Calculated properties

*CHC(O)CH2O + *O → *CHC(O)CHO + *OH on Cu(111)
functional: harmonic transition-state theory on RPBE//rev-vdW-DF2
log10 of the forward rate coefficient in s⁻¹ per surface site at 200 °C, for unit coverages of the reactants: 2.9
log10 of the forward rate coefficient in s⁻¹ per surface site at 300 °C, for unit coverages of the reactants: 4.7
log10 of the forward rate coefficient in s⁻¹ per surface site at 400 °C, for unit coverages of the reactants: 6.0
log10 of the site-normalized backward rate constant in s⁻¹ at unit coverages, 300 °C: -4.7

OH-terminated amorphous SiO2 (4.1 OH nm⁻²), bis(ethylbenzene)molybdenum adsorbed on a full inhibitor layer of acetic acid (bound by AcOH + OH* → C2H3O2* + H2O; 3.4 per nm²), surface cell area 1.45 nm², p = 10 Pa
functional: transition-state theory on r2SCAN+rVV10
remark: not checked against measurements; one patch of a glass that a learned potential made; the slab has a lower form; with estimated vibrations
log10 θeq of the intact molecule at 250 °C, neglecting reactions: -8.6

splitting of a free SeHF molecule into neutral SeF and H fragments
functional: PBE0-D3(BJ)//ωB97X-D3(BJ)
remark: not checked against measurements
D_0: 2.99 eV

CH2CHCHCH2 adsorbed on Ir(211)
functional: RPBE//rev-vdW-DF2
remark: the same calculation in rev-vdW-DF2 missed its lab check on binding energies
G_ads (harmonic), 10 Pa, 200 °C: -0.88 eV
G_ads (harmonic), 10 Pa, 300 °C: -0.60 eV
G_ads (harmonic), 10 Pa, 400 °C: -0.32 eV

zinc-blende Si0.5Ge0.5 (F-43m), S substitutional on Si (SSi), ordered alloy phase, tetrahedral (Td) center, charge state +2
functional: HSE06 at r2SCAN's lattice
average S–Ge bond length (4 bonds of the defect S, 64-site supercell, single k-point): 2.510 Å

single Na adatom on a free-standing pristine 1H-MoSe2 monolayer
functional: HSE06+rVV10 on r2SCAN+rVV10 geometries
remark: the same calculation in r2SCAN+rVV10 missed its lab check
depth of the deepest binding site below the free-atom energy (positive if bound): 1.16 eV
energy at the top of the pass-through barrier, relative to the atom far from the sheet: 4.36 eV

HfCl4 adsorbed on the clean Ru(10-10) surface, intact molecule, surface coverage 1.09 nm^-2
functional: r2SCAN+rVV10
distortion energy of the surface on adsorption: 0.22 eV
adsorbate distortion energy: 3.29 eV
interaction energy (E_int) of the distorted fragments, adsorbate and surface: -8.03 eV
nonlocal dispersion contribution to the adsorption energy: -0.87 eV
ZPE change on adsorption: 0.02 eV
harmonic wavenumber of the highest-frequency adsorbate mode: 287 cm^-1

single Ir atom adsorbed on Rh(100)
functional: r2SCAN+rVV10
remark: this method missed its lab check on metal adatoms; the program warned about an electronic state; functionals disagree on its spin
Eb of the adatom relative to the free atom (negative = bound): -6.171 eV

gas-phase dissociative electron attachment e⁻ + MgEtCl → MgEt⁻ + Cl
functional: r2SCAN-D4//ωB97X-D3(BJ)
remark: not checked against measurements
minimum energy thermochemically required for the reaction at 0 K: 4.06 eV

S substituting for Al at the metastable form of the coincidence interface of NiAl(110) with N-terminated wurtzite AlN(000-1), substituting on the most compressed Al site, one solute atom per 0.93 nm², matched at 8:11 surface cells, rotated by 12.4°, AlN strained by 3.7% and -2.7%
functional: r2SCAN
remark: not checked against measurements; an idealized interface, with no sites tried inside the AlN; the clean interface may be only metastable; the solute relaxes over 1 Å off that site
energy of the segregated solute minus that of the solute on a substitutional site in bulk NiAl: -1.09 eV

adsorbed Cl atom on the mixed Al–Ni termination of NiAl(110) in the presence of preadsorbed O (10.7 atoms nm⁻²), surface cell area 0.94 nm²
functional: rev-vdW-DF2
remark: the surface itself rearranges
smallest bond length between Cl of the adsorbate and Ni of the surface: 2.40 Å
smallest bond length between Cl of the adsorbate and Al of the surface: 2.55 Å

hexagonal InP (indium(III) phosphide) (P6_3mc), (0001) intrinsic stacking fault with ...ABABCACA... stacking, image separation of 48 Å
functional: HSE06 on r2SCAN geometries
remark: a shift away from the gap comes only from the repetition
calculated bandgap narrowing: 0.013 eV
valence band edge shift with respect to the perfect crystal: -0.004 eV
conduction-band-edge shift with respect to the defect-free crystal, ΔE_CBM: -0.017 eV

splitting of a free Nb(O)H3 molecule into neutral NbH3 and O fragments
functional: CCSD(T)//ωB97X-D3(BJ)
remark: not checked against measurements; some of this molecule's thresholds have a large triples correction; a structure keeps a stray imaginary mode
D_0: 8.18 eV

polar orthorhombic (Pca21) HfO2 with Fe on 12.5% of the cation sites and compensating vacancies on 3.12% of the O sites, stress-free, one quasi-random Hf28Fe4O62 cell
functional: HSE06 on r2SCAN+rVV10 geometries
remark: not checked against measurements
calculated band gap (counting any defect levels): 3.5 eV

clean germanium-terminated silicon (001) surface, 2×1, reaction N (adatom) + Ge (top layer) → N (top layer) + Ge (adatom) (an adatom's exchange into the top layer), 2.36 nm² surface cell
functional: rev-vdW-DF2//r2SCAN+rVV10
remark: not checked against measurements
activation energy: 0.34 eV
reverse barrier: 1.20 eV
overall reaction barrier, maximum energy rise from any state to a subsequent state: 0.34 eV

gas-phase dissociation FCO⁻ (much stretched) → CO + F⁻
functional: ωB97M-V//ωB97X-D3(BJ)
remark: not checked against measurements
dissociation energy at 0 K: 0.52 eV

atomic O adsorbed on Si-terminated tetragonal MoSi2(112)
functional: RPBE//rev-vdW-DF2
remark: the same calculation in rev-vdW-DF2 missed its lab check
energy of formation from H2O(g) and H2(g): -0.46 eV

decomposition of surface-bound MoO2I to surface-bound MoOI and oxygen adatom on Mo(321)
functional: r2SCAN+rVV10//rev-vdW-DF2
remark: this method puts whole depositions too far uphill
reaction energy for separately adsorbed reactants and products: -0.87 eV

substitutional O on the Rh site 0.8 Å below the Si-terminated (011) surface of MnP-type RhSi, indexed with b < a < c, O off-site after relaxation
functional: rev-vdW-DF2
remark: this method missed its lab check on pure metals
ΔE for host + H2O(g) → host with O replacing one Rh + H2(g) + Rh(s): 1.58 eV
ΔE_seg (this site minus the equivalent site at 3.3 Å depth): -0.82 eV

diffusion of the Al self-interstitial along the metastable form of the coincidence interface of IrAl(110) with O-terminated α-quartz SiO2(0001), matched at 10:6 surface cells, rotated by 0°, SiO2 strained by 1.4% and -0.6%
functional: r2SCAN
remark: this method missed its lab check; an idealized interface; the clean interface may be only metastable
[001] migration barrier: 2.12 eV
[1-10] migration barrier: 2.03 eV
lowest-direction migration energy relative to bulk: 1.44 eV
migration barrier in the easiest direction minus the bulk's, plus the segregation energy: -9.40 eV

a-Al2O3/a-Si3N4 stack, Al atom (bonded to 4 O at 1.72 to 1.82 Å; 5.3 Å into the amorphous Al2O3 from the interface) in a stack
functional: r2SCAN ΔSCF on HSE06 geometries
remark: atoms' shifts narrowly missed their lab check; one small model of the interface; the frozen core made Al's shifts 12% off in test molecules
Al 2p core-level shift with respect to the mean binding energy in the a-Al2O3 interior: -0.27 eV

silicon-I, vacancy-H pair (Vac_Si–H_i), charge -1, C3v symmetry, local vibrational mode: the 2nd highest of 2, a bend or wag of H across its bond to Si, 2-fold degenerate
functional: r2SCAN
remark: the ground state's spin is unsure
fractional contribution of the defect's hydrogen atom to the kinetic energy of the mode: 0.74
kinetic energy fraction of the mode localized on a Si neighbor at 1.48 Å from the defect H: 0.10
mode kinetic energy fraction on the larger contributor of 2 nearby Si atoms: 0.04
normalised kinetic energy distribution (KED) weight of the Si atom contributing less to the mode out of 2 nearby: 0.04

rutile TiO2 with 2 Ti replaced by Al and 1 oxygen vacancy in a supercell of 16 formula units, most stable configuration found, (110)-oriented film coherently strained on SnO2, P1 symmetry, axes of the ideal rutile cell with a ≤ b, monodomain, 0 K, fixed strain
functional: PBEsol
remark: the same calculation in r2SCAN+rVV10 missed its lab check; the rutile cell can't hold a distortion that may lower it; for one orientation of the dopants; the cell is polar, so this may be a frozen ferroelectric's response; undoped rutile TiO2 comes out much too soft
effective dielectric constant perpendicular to the film plane over a ±1 MV/cm field range: 37.4
polarisation response to a 1 MV/cm field normal to the film, in the less polarisable sense: 3.19 μC/cm²
energy-storage density W at 1 MV/cm normal to the film in the stiffer sense: 1.59 J/cm³

surface-hydroxylated m-ZrO2(-111) (4.5 OH_br/nm²), Cl atom (bonded to Zr of the surface; accepting an H bond from O) of reacted Si(nPr)Cl3 (split into C3H7Cl2Si (on O and Zr) and Cl (on Zr)), adsorption density 0.75 nm⁻²
functional: HSE06 ΔSCF on r2SCAN+rVV10 geometries
remark: its lab check passed, but had no case like this; other products may be lower
Cl 2p3/2 XPS peak position on a binding-energy scale zeroed at the adsorbate-free surface's vacuum level and calibrated with one measured line: 202.29 eV